Relaxed structures from a DFT study of the reaction Si3H8* → SiH3SiH2SiH2* + H* on Si-terminated NbSi2(10-12) precovered with 3.9 N(CH3)2 per nm²

They can include metastable forms and reference structures, such as a clean host or a free molecule. Learned potentials proposed many of the starting structures, and made any amorphous part.

A slab (C12H36N6Nb27Si60), relaxed in rev-vdW-DF2 with the first 45 atoms held:
141
Lattice="14.3393 0 0 -4.658 10.7008 0 0 0 25" pbc="T T F"
Si 10.837 1.617 6
Si 6.56 2.243 6.037
Si -0.275 5.184 6
Si 9.787 5.81 6.037
Si 2.952 8.751 6
Si -1.325 9.377 6.037
Si 13.782 0.504 6.487
Si 2.67 4.071 6.487
Si 5.897 7.638 6.487
Nb 8.364 0.541 6.881
Si 4.105 1.081 6.863
Nb 11.592 4.108 6.881
Si 7.332 4.648 6.863
Nb 0.479 7.674 6.881
Si 10.559 8.215 6.863
Nb 0.284 2.986 7.313
Nb 3.511 6.553 7.313
Nb 6.738 10.12 7.313
Nb 1.702 0.082 7.744
Nb 4.929 3.648 7.744
Nb 8.156 7.215 7.744
Si 9.119 3.031 7.763
Si -1.993 6.598 7.763
Si 1.234 10.165 7.763
Si 12.238 1.901 8.138
Si 1.126 5.468 8.138
Si 4.353 9.035 8.138
Si 6.803 2.023 8.588
Si 2.526 2.649 8.626
Si 10.03 5.59 8.588
Si 5.753 6.216 8.626
Si -1.082 9.157 8.588
Si 8.981 9.783 8.626
Si 9.748 0.911 9.076
Si -1.364 4.478 9.076
Si 1.863 8.045 9.076
Nb 4.331 0.947 9.47
Si 0.071 1.487 9.451
Nb 7.558 4.514 9.47
Si 3.298 5.054 9.451
Nb 10.785 8.081 9.47
Si 6.525 8.621 9.451
Nb 10.589 3.393 9.901
Nb -0.523 6.96 9.901
Nb 2.704 10.526 9.901
Nb 12.012 0.501 10.3
Si 5.077 3.416 10.31
Nb 0.896 4.072 10.296
Si 8.302 7.023 10.309
Nb 4.118 7.636 10.295
Si -2.794 10.557 10.32
Si 8.227 2.292 10.697
Si 11.451 5.862 10.719
Si 0.341 9.446 10.719
Si 2.704 2.425 11.249
Si 12.838 3.066 11.165
Si 1.737 6.636 11.16
Si 9.18 9.59 11.24
Si 4.948 10.182 11.166
Si 5.918 6.013 11.299
Si 5.704 1.306 11.716
Si -2.155 8.451 11.748
Si 8.945 4.896 11.759
Nb 0.307 1.386 12.04
Nb 3.536 4.929 12.016
Nb 6.774 8.542 11.998
Si 10.426 1.887 12.18
Si 2.559 8.986 12.222
Si -0.705 5.471 12.301
Nb 3.343 0.193 12.406
Nb 6.557 3.74 12.367
Nb 9.794 7.356 12.358
Nb 7.985 0.83 12.8
Nb 0.142 7.982 12.826
Si 12.262 0.414 12.907
Si 1.147 3.912 12.884
Nb 11.213 4.382 12.866
Si 4.429 7.476 12.918
Si 4.175 2.626 13.177
Si 7.405 6.309 13.228
Si -3.724 9.775 13.19
Si 8.852 3.187 13.535
Si 1.063 10.411 13.603
Si 1.958 6.242 13.742
Si -2.342 6.839 13.668
Si -1.122 2.92 13.8
Si 5.399 10.189 13.819
H 6.463 3.945 14.736
N 9.968 3.812 14.856
N 6.976 6.002 14.893
H 0.06 7.409 15.018
H 10.603 1.798 15.13
H 5.116 5.024 15.209
H 9.382 5.822 15.175
C 6.203 4.861 15.317
N -2.045 7.461 15.283
H 0.222 0.907 15.4
N -0.749 2.769 15.506
H 2.465 3.921 15.475
N 2.231 6.015 15.469
H 7.682 7.86 15.517
N 5.715 10.089 15.548
H 7.825 10.092 15.493
C 10.32 2.67 15.728
C -0.715 7.826 15.713
H 2.246 8.109 15.739
C 9.672 4.942 15.75
H 10.273 7.697 15.825
H -0.582 8.92 15.809
H -1.633 4.643 15.884
C 7.03 7.056 15.88
H 3.648 10.142 15.952
C 0.136 1.77 16.075
C 2.587 4.784 16.145
H 6.032 7.493 16.08
H 1.157 2.164 16.246
C -3.064 7.924 16.207
C 6.999 10.227 16.208
H 10.579 5.174 16.331
C 2.529 7.188 16.272
H -3.006 9.023 16.344
H 9.453 2.405 16.36
H 11.159 2.943 16.379
C -0.954 3.923 16.368
H 6.423 4.601 16.372
H 8.864 4.683 16.46
H 3.634 4.799 16.502
H 3.613 7.251 16.495
C 4.608 10.123 16.489
H -0.007 4.455 16.573
H 11.766 0.531 16.663
H -0.455 7.361 16.687
H 7.44 6.67 16.836
H -0.255 1.415 17.048
H 1.951 4.628 17.037
H 7.114 9.486 17.02
H 9.315 0.321 17.135
H 1.989 7.16 17.239
H -2.935 7.451 17.202
H 4.625 9.24 17.157
H -1.385 3.622 17.344
